1. H3PO4-facilitated splitting of the Si–N linkage of Si(NH2)F2-N(SiH3)2 (a molecular model of silicon nitride) by water in aqueous media, 3 further explicit waters, etchant at 1 mol/L, associative path: B3LYP-D4/C-PCM (remark: this method missed its lab check; probably overstates the barrier, as another protonated group would leave first; ωB97M-V's Si-N barriers are far below those from measured etch rates) Gibbs free energy rise ΔG (25 °C, between the two barrier-defining points of ωB97M-V) 50.5 kJ mol⁻¹
2. Si(NH2)3-NH2 + NH4⁺/HF2⁻ reaction in water (Si–N cleavage, silicon nitride cluster model), 3 further explicit waters, etchant at 1 mol/L, its parts already together, associative path: B3LYP-D4/C-PCM (remark: this method missed its lab check; ωB97M-V's Si-N barriers are far below those from measured etch rates) Gibbs free energy rise ΔG (25 °C, between the two barrier-defining points of ωB97M-V) 26.6 kJ mol⁻¹
3. Si–H oxidation in Si(SiH3)(SnH3)(OH)–H (SiGeSn cluster model) by H2O2(aq), 3 further explicit waters, etchant at 1 mol/L, one-step oxidation: B3LYP-D4/C-PCM (remark: this method missed its lab check; B3LYP-D4 and ωB97M-V disagree, so the saddle may be misplaced; a lower path may exist) Gibbs free energy rise ΔG (25 °C, between the two barrier-defining points of ωB97M-V) 113.9 kJ mol⁻¹
4. aqueous-phase Si–N bond cleavage by H2O, aided by ethylenediamine, in the SiN_x model cluster Si(NH2)3-NHSiH3, 3 further explicit waters, etchant at 1 mol/L, associative path: B3LYP-D4/C-PCM (remark: this method missed its lab check; probably overstates the barrier, as another protonated group would leave first; ωB97M-V's Si-N barriers are far below those from measured etch rates) Gibbs free energy rise ΔG (25 °C, between the two barrier-defining points of ωB97M-V) 53.0 kJ mol⁻¹
5. NH2O⁻-induced splitting of the Si–N bond of the water-solvated silicon nitride cluster Si(NHSiH3)2(OH)-NHSiH3, 3 further explicit waters, etchant at 1 mol/L, associative path: B3LYP-D4/C-PCM (remark: this method missed its lab check; ωB97M-V's Si-N barriers are far below those from measured etch rates) Gibbs free energy rise ΔG (25 °C, between the two barrier-defining points of ωB97M-V) 68.0 kJ mol⁻¹
6. NH3-assisted hydrolysis of the Si–F bond in Si(OH)3-F in aqueous solution, 3 further explicit waters, etchant at 1 mol/L, associative path: B3LYP-D4/C-PCM (remark: this method missed its lab check) Gibbs free energy rise ΔG (25 °C, between the two barrier-defining points of ωB97M-V) 38.3 kJ mol⁻¹
7. Ge-H cleavage in Ge(GeH3)2F-H by F⁻ (Ge cluster model, aqueous), 3 further explicit waters, etchant at 1 mol/L, associative path: B3LYP-D4/C-PCM (remark: this method missed its lab check; ωB97M-V's barriers for Ge and SiGe are far above those from measured etch rates) Gibbs free energy rise ΔG (25 °C, between the two barrier-defining points of ωB97M-V) 158.4 kJ mol⁻¹
8. the aqueous oxidation of the Si-C bond of Si(OH)3-CH3 (a cluster model of a low-k organosilicate) by H2SO5, 3 further explicit waters, etchant at 1 mol/L, its parts already together, multistep oxidation: B3LYP-D4/C-PCM (remark: this method missed its lab check) Gibbs free energy rise ΔG (25 °C, between the two barrier-defining points of ωB97M-V) 133.4 kJ mol⁻¹
9. F⁻-induced Si-Ge bond rupture with NH4⁺ present in the SiH2(GeH3)-GeH3 cluster model of SiGe in aqueous media, 3 further explicit waters, etchant at 1 mol/L, its parts already together, direct path with no adduct: B3LYP-D4/C-PCM (remark: this method missed its lab check; rough, as its top isn't a saddle; a lower path may exist; ωB97M-V's barriers for Ge and SiGe are far above those from measured etch rates) Gibbs free energy rise ΔG (25 °C, between the two barrier-defining points of ωB97M-V) 113.6 kJ mol⁻¹
10. H3O⁺-mediated Si–O bond hydrolysis in Si(OH)2F–OSi(OH)3 (SiO2 cluster model) in aqueous solution, 3 further explicit waters, etchant at 1 mol/L, associative path: B3LYP-D4/C-PCM (remark: this method missed its lab check; probably too high, as the hydronium must stay beside the bond) Gibbs free energy rise ΔG (25 °C, between the two barrier-defining points of ωB97M-V) 69.6 kJ mol⁻¹
11. hydrolytic cleavage by liquid water of the Si–O bond in Si(OSiH3)2(NH2)-OSiH3 (a molecular model of SiO_xN_y), 3 further explicit waters, in pure water, associative path: B3LYP-D4/C-PCM (remark: this method missed its lab check) Gibbs free energy rise ΔG (25 °C, between the two barrier-defining points of ωB97M-V) 89.8 kJ mol⁻¹
12. HF2⁻-induced splitting of Sn(OH)3-OSn(OH)3 (SnO2 model cluster) at its Sn–O bond under aqueous conditions, 3 further explicit waters, etchant at 1 mol/L, a path on which the metal first binds the new group: B3LYP-D4/C-PCM (remark: this method missed its lab check; the metal has fewer neighbors than in many solids, so may react far more easily than its film; the metal may hold too few waters; ωB97M-V's barriers on metals are below measured ones; forms with a further bridge, which can be much lower, were left out) Gibbs free energy rise ΔG (25 °C, between the two barrier-defining points of ωB97M-V) 48.9 kJ mol⁻¹
13. HF-induced splitting of the Si–N bond in a water-solvated silicon nitride cluster (Si(OH)3-NHSiH3), 3 further explicit waters, etchant at 1 mol/L, associative path: B3LYP-D4/C-PCM (remark: this method missed its lab check; ωB97M-V's Si-N barriers are far below those from measured etch rates) Gibbs free energy rise ΔG (25 °C, between the two barrier-defining points of ωB97M-V) 47.9 kJ mol⁻¹
14. aqueous cleavage of the Ge-S bond of Ge(OH)3-SGeH3 (a cluster model of sulfur-passivated germanium) by F⁻, 3 further explicit waters, etchant at 1 mol/L, associative path: B3LYP-D4/C-PCM (remark: this method missed its lab check) Gibbs free energy rise ΔG (25 °C, between the two barrier-defining points of ωB97M-V) 66.7 kJ mol⁻¹
15. aqueous cleavage of the Si-O bond of Si(OSiH3)2(SiH3)-OSiH3 (a cluster model of silicon's native oxide) by HF, 3 further explicit waters, etchant at 1 mol/L, associative path: B3LYP-D4/C-PCM (remark: this method missed its lab check) Gibbs free energy rise ΔG (25 °C, between the two barrier-defining points of ωB97M-V) 70.9 kJ mol⁻¹
16. Si–C bond cleavage in Si(OH)3-CH2SiH3 (SiC or SiCO cluster model) via acid hydrolysis with H3O⁺ in water, 4 further explicit waters, etchant at 1 mol/L, direct path with no adduct: B3LYP-D4/C-PCM (remark: this method missed its lab check; probably too high, as the hydronium must stay beside the bond) Gibbs free energy rise ΔG (25 °C, between the two barrier-defining points of ωB97M-V) 156.8 kJ mol⁻¹
17. aqueous-phase hydrolytic Si–Cl bond scission facilitated by HF in the SiH2(SiH3)–Cl cluster representing a halogen-etched Si surface, 3 further explicit waters, etchant at 1 mol/L, associative path: B3LYP-D4/C-PCM (remark: this method missed its lab check; rough, as its top isn't a saddle) Gibbs free energy rise ΔG (25 °C, between the two barrier-defining points of ωB97M-V) 40.7 kJ mol⁻¹
18. HF2⁻-induced splitting of SiF3-OSi(OH)F2 (SiO2 model cluster) at its Si–O bond under aqueous conditions, 3 further explicit waters, etchant at 1 mol/L, associative path: B3LYP-D4/C-PCM (remark: this method missed its lab check) Gibbs free energy rise ΔG (25 °C, between the two barrier-defining points of ωB97M-V) 19.3 kJ mol⁻¹
19. the aqueous cleavage of the Ge-Ge bond of Ge(GeH3)(OH)2-GeH3 (a cluster model of germanium) by OH⁻, 3 further explicit waters, etchant at 1 mol/L, associative path: B3LYP-D4/C-PCM (remark: this method missed its lab check; ωB97M-V's barriers for Ge and SiGe are far above those from measured etch rates) Gibbs free energy rise ΔG (25 °C, between the two barrier-defining points of ωB97M-V) 81.3 kJ mol⁻¹
20. H2PO4⁻-induced splitting of the Si–N bond of the water-solvated silicon nitride cluster SiF3-N(SiH3)2, 3 further explicit waters, etchant at 1 mol/L, associative path: B3LYP-D4/C-PCM (remark: this method missed its lab check; another path, with a much lower barrier, may be taken instead; ωB97M-V's Si-N barriers are far below those from measured etch rates) Gibbs free energy rise ΔG (25 °C, between the two barrier-defining points of ωB97M-V) 34.6 kJ mol⁻¹
21. the aqueous cleavage of the Ta-N bond of TaO(OH)2-NHTaO(OH)2 (a cluster model of the oxidised surface of a nitride of Ta) by F⁻, 3 further explicit waters, etchant at 1 mol/L, a path on which the metal first binds the new group: B3LYP-D4/C-PCM (remark: this method missed its lab check; the metal has fewer neighbors than in many solids, so may react far more easily than its film; the metal may hold too few waters; ωB97M-V's barriers on metals are below measured ones; forms with a further bridge, which can be much lower, were left out) Gibbs free energy rise ΔG (25 °C, between the two barrier-defining points of ωB97M-V) 38.1 kJ mol⁻¹
22. the aqueous oxidation of the Ge-H bond of GeH(SiH3)F-H (a cluster model of SiGe) by HO2⁻, 3 further explicit waters, etchant at 1 mol/L, multistep oxidation: B3LYP-D4/C-PCM (remark: this method missed its lab check; ωB97M-V's barriers for Ge and SiGe are far above those from measured etch rates) Gibbs free energy rise ΔG (25 °C, between the two barrier-defining points of ωB97M-V) 98.0 kJ mol⁻¹
23. Ga–P bond cleavage in Ga(OH)2(H2O)-PH2 (a cluster model of GaP) by HF in aqueous solution, 2 further explicit waters, etchant at 1 mol/L, a path on which the metal first binds the new group: B3LYP-D4/C-PCM (remark: this method missed its lab check; the metal has fewer neighbors than in many solids, so may react far more easily than its film; the metal may hold too few waters; ωB97M-V's barriers on metals are below measured ones) Gibbs free energy rise ΔG (25 °C, between the two barrier-defining points of ωB97M-V) 56.8 kJ mol⁻¹
24. Ge-Ge bond cleavage in GeH2(GeH3)-GeH3 (a cluster model of germanium) by OH⁻ in aqueous solution, 3 further explicit waters, etchant at 1 mol/L, direct path with no adduct: B3LYP-D4/C-PCM (remark: this method missed its lab check; ωB97M-V's barriers for Ge and SiGe are far above those from measured etch rates) Gibbs free energy rise ΔG (25 °C, between the two barrier-defining points of ωB97M-V) 111.9 kJ mol⁻¹
25. solution-phase oxidation by HO2⁻ of the Ge–Si linkage in Ge(SiH3)2F–SiH3 (a cluster mimicking SiGe, with water as solvent), 3 further explicit waters, etchant at 1 mol/L, multistep oxidation: B3LYP-D4/C-PCM (remark: this method missed its lab check; ωB97M-V's barriers for Ge and SiGe are far above those from measured etch rates) Gibbs free energy rise ΔG (25 °C, between the two barrier-defining points of ωB97M-V) 22.0 kJ mol⁻¹
26. breaking of the Ge-Si bond in a cluster model of SiGe, GeH2(SiH3)-SiH3, by HF with H3O⁺ participation in the aqueous phase, 3 further explicit waters, etchant at 1 mol/L, its parts already together, direct path with no adduct: B3LYP-D4/C-PCM (remark: this method missed its lab check; ωB97M-V's barriers for Ge and SiGe are far above those from measured etch rates) Gibbs free energy rise ΔG (25 °C, between the two barrier-defining points of ωB97M-V) 250.4 kJ mol⁻¹
27. reaction in water in which HF, acting with H3PO4, cleaves the Si–O bond of a Si(OSiH3)(OH)2-OSiH3 cluster used to model SiO2, 3 further explicit waters, etchant at 1 mol/L, its parts already together, associative path: B3LYP-D4/C-PCM (remark: this method missed its lab check) Gibbs free energy rise ΔG (25 °C, between the two barrier-defining points of ωB97M-V) 60.4 kJ mol⁻¹
28. Si–Br bond scission via acid hydrolysis with H3O⁺(aq) in the post-halogen-etch silicon model cluster Si(SiH3)3–Br, 3 further explicit waters, etchant at 1 mol/L, associative path: B3LYP-D4/C-PCM (remark: this method missed its lab check; rough, as its top isn't a saddle; probably too high, as the hydronium must stay beside the bond) Gibbs free energy rise ΔG (25 °C, between the two barrier-defining points of ωB97M-V) 90.5 kJ mol⁻¹
29. OH⁻-induced splitting of the Si–N bond of the water-solvated silicon nitride cluster Si(NH2)2F-NH2, 3 further explicit waters, etchant at 1 mol/L, associative path: B3LYP-D4/C-PCM (remark: this method missed its lab check; ωB97M-V's Si-N barriers are far below those from measured etch rates) Gibbs free energy rise ΔG (25 °C, between the two barrier-defining points of ωB97M-V) 64.8 kJ mol⁻¹
30. aqueous cleavage of the Si-O bond of Si(OH)-O at a corner of the cage Si4O6, whose other corners bear H (a cluster model of SiO2) by water, 3 further explicit waters, in pure water, associative path: B3LYP-D4/C-PCM (remark: this method missed its lab check) Gibbs free energy rise ΔG (25 °C, between the two barrier-defining points of ωB97M-V) 49.2 kJ mol⁻¹
31. the aqueous oxidation of the Si-Si bond of SiH2(OH)-SiH3 (a cluster model of silicon) by peracetic acid, 3 further explicit waters, etchant at 1 mol/L, multistep oxidation: B3LYP-D4/C-PCM (remark: this method missed its lab check) Gibbs free energy rise ΔG (25 °C, between the two barrier-defining points of ωB97M-V) 74.6 kJ mol⁻¹
32. H3O⁺-assisted In–P bond oxidation by H2O2 in aqueous solution for the In(OH)2(H2O)-PH2 cluster model of InP, 3 further explicit waters, etchant at 1 mol/L, its parts already together, multistep oxidation: B3LYP-D4/C-PCM (remark: this method missed its lab check; the metal has fewer neighbors than in many solids, so may react far more easily than its film; the metal may hold too few waters; ωB97M-V's barriers on metals are below measured ones) Gibbs free energy rise ΔG (25 °C, between the two barrier-defining points of ωB97M-V) 93.7 kJ mol⁻¹